Calculated properties

With DFT-LDA, we obtain for Sn6SiC5 in Cm (at 6 GPa) a D(E) averaged from about 0.4 eV below to about 0.4 eV above EF of 0.250 states/eV per atom. With GGA-PBEsol, we obtain for NbSi5C3Ge3 in P3m1 (+3.6% biaxial strain in the (0001) plane, other dimensions held) a D(E) averaged from about 0.4 eV below to about 0.4 eV above EF of 0.289 states/eV per atom. With DFT-LDA, we obtain for Zr2SSe2Te in P3m1 a D(E) averaged from about 0.4 eV below to about 0.4 eV above EF of 0.484 states/eV per atom. With DFT-LDA, we obtain for ZrTiSn2Te8 in P2/m a D(E) averaged from about 0.4 eV below to about 0.4 eV above EF of 0.579 states/eV per atom. Calculations on ordered TiGe0.25Si1.75 in C2 (+2.4% shear strain between [001] and [010]) with r²SCAN yield a D(E) averaged from about 0.4 eV below to about 0.4 eV above EF of 0.338 states/eV per atom, a strain energy per atom of 1.843 meV atom⁻¹ and a shear component of the stress tensor of 1.773 GPa. With r²SCAN, we obtain for Nb4Al3C6 in P63/mmc a D(E) averaged from about 0.4 eV below to about 0.4 eV above EF of 0.210 states/eV per atom. Calculations on Hf3NbO8 in Amm2 (-2% uniaxial strain along [010]) with GGA-PBEsol (remark: doubtful: the average over energy may be far from the value at the Fermi level itself, and can even change the other way) yield a D(E) averaged from about 0.4 eV below to about 0.4 eV above EF of 0.308 states/eV per atom. Calculations on Ba2LuAg3O6 in P4/mmm with PW91 (remark: doubtful) yield a D(E) averaged from about 0.4 eV below to about 0.4 eV above EF of 0.115 states/eV per atom.